| Compound | Case | Method | 4th shortest Cr···Si contact distance among Si atoms adjacent to Cr or to its initial position [angstrom] | Cr–Si bond-stretching force constant (4th closest Si atom among the neighbours of Cr and of its original site) [eV/Å²] |
|---|---|---|---|---|
| 4H-SiC | C-site Cr, 4H structure, k-site C replaced by Cr, charge-neutral, spin state 2S = 2, relaxed to an off-site interstitial-plus-vacancy-type configuration | r²SCAN | 2.64 | 0.0 |